| Compound | Space group | Case | Theory | Remark | Result | measured |
|---|---|---|---|---|---|---|
| Al2NP | Cm | (010) surface, 5.2 Å film | DFT-PBEsol | - | surface energy σ 1.21 J m⁻² | - |
| TiW<sub>5</sub>AlCu | Pmm2 | - | SevenNet-0 (machine-learned potential) | - | V/N 15.2 Å3/atom | - |
| LiZn<sub>2</sub>GaSe<sub>4</sub> | I-42m | - | PBEsol+U | - | V/N 22.2 Å3/atom | - |
| Zr<sub>4</sub>CuAs(101) surface | P4/mcc | thickness t = 8.3 Å | HSE12 | - | electronic DOS in a window of about ±0.2 eV centered on the Fermi energy 0.518 states/eV per atom | - |
| Ni<sub>3</sub>Si(100) surface | I4/mmm | thickness t = 3.5 Å | HSE03 | - | computed band-gap energy 0.00 eV | bulk Ni3Si (Pm-3m): band gap = 0 eV (metallic, no gap) |
| La6SeSO6 | #146 | - | GW (G₀W₀@HSE06) | - | computed band-gap energy 1.40 eV | - |
| Cu2GeS2Se | Imm2 | - | HISS | doubtful | computed band-gap energy 1.10 eV | - |
| ordered Cd<sub>0.75</sub>Hg<sub>0.25</sub>S<sub>0.75</sub>Se<sub>0.25</sub> | Cm | - | HSE03 | - | computed max. energy gap near E<sub>F</sub> 1.244 eV; computed highest occupied to lowest unoccupied eigenvalue gap 1.244 eV | - |
| Sc2Cr2CSi2 | C2/m | - | SevenNet-0 (machine-learned potential) | - | lowest zone-centre optic mode frequency (negative when imaginary) 149.5 1/cm | - |
| Zn<sub>4</sub>P<sub>6</sub>N<sub>12</sub>S | I-43m | Sn<sub>P</sub>, 1 out of 12 | DFT-r2SCAN | - | total spin magnetic moment of the cell 1 μB; largest single-site spin moment (m<sub>max</sub>) 0.068 μB | - |
| CeOsSi<sub>3</sub>(100) surface | I4mm | thickness t = 6.2 Å | DFT-r2SCAN | - | surface energy σ 1.58 J m⁻² | - |
| FeOsIn<sub>6</sub> | Pmn2<sub>1</sub> | - | DFT-PBEsol | - | energy at which optical absorption first reaches 10 per micrometre 0.724 eV; reflectivity at 589 nm 49.70 %; index of refraction at 589 nm 4.936; imaginary refractive index (589 nm) 2.004; index of refraction at 193 nm 0.732; imaginary refractive index (193 nm) 2.433 | - |